Computed values

gaseous CoCl2(OH), name: dichloro(hydroxo)cobalt by ωB97M-V//ωB97X-D3(BJ) -> Co(3d) character of the attached electron's orbital at the anion's equilibrium geometry 91 %, Cl(3p) character of the attached electron's orbital at the anion's equilibrium geometry 5 %, r_rms of the extra electron's orbital in the relaxed anion 1.0 Å
gaseous CoBr3, name: cobalt tribromide by ωB97M-V//ωB97X-D3(BJ) -> Co(3d) character of the attached electron's orbital at the anion's equilibrium geometry 87 %, Br(4p) character of the attached electron's orbital at the anion's equilibrium geometry 13 %, r_rms of the extra electron's orbital in the relaxed anion 1.2 Å
gaseous Co(SiH3)(CO)3, name: tricarbonyl(silyl)cobalt by ωB97M-V//ωB97X-D3(BJ) -> Co(3d) character of the attached electron's orbital at the anion's equilibrium geometry 30 %, C(2p) character of the attached electron's orbital at the anion's equilibrium geometry 25 %, Si(3p) character of the attached electron's orbital at the anion's equilibrium geometry 14 %, O(2p) character of the attached electron's orbital at the anion's equilibrium geometry 12 %, Co(4s) character of the attached electron's orbital at the anion's equilibrium geometry 7 %, Si(3s) character of the attached electron's orbital at the anion's equilibrium geometry 4 %
gaseous Co(SiH3)(CO), name: carbonyl(silyl)cobalt by ωB97M-V//ωB97X-D3(BJ) (remark: spin-contaminated) -> Co(3d) character of the attached electron's orbital at the anion's equilibrium geometry 69 %, Co(4s) character of the attached electron's orbital at the anion's equilibrium geometry 27 %, r_rms of the extra electron's orbital in the relaxed anion 1.3 Å
gaseous Co(CO)(NO)(CNMe), name: carbonyl(methyl isocyanide)(nitrosyl)cobalt by ωB97M-V//ωB97X-D3(BJ) (remark: spin-contaminated) -> Co(3d) character of the attached electron's orbital at the anion's equilibrium geometry 88 %, Co(4s) character of the attached electron's orbital at the anion's equilibrium geometry 10 %, r_rms of the extra electron's orbital in the relaxed anion 1.0 Å
gaseous CoH2, name: cobalt dihydride by ωB97M-V//ωB97X-D3(BJ) -> Co(3d) character of the attached electron's orbital at the anion's equilibrium geometry 66 %, Co(4s) character of the attached electron's orbital at the anion's equilibrium geometry 32 %, r_rms of the extra electron's orbital in the relaxed anion 1.4 Å
gaseous CoHF, name: fluorohydridocobalt by ωB97M-V//ωB97X-D3(BJ) -> Co(3d) character of the attached electron's orbital at the anion's equilibrium geometry 60 %, Co(4s) character of the attached electron's orbital at the anion's equilibrium geometry 38 %, r_rms of the extra electron's orbital in the relaxed anion 1.4 Å
gaseous Co(CO)2(NO), name: dicarbonyl(nitrosyl)cobalt by ωB97M-V//ωB97X-D3(BJ) (remark: spin-contaminated) -> Co(3d) character of the attached electron's orbital at the anion's equilibrium geometry 87 %, Co(4s) character of the attached electron's orbital at the anion's equilibrium geometry 11 %, r_rms of the extra electron's orbital in the relaxed anion 1.0 Å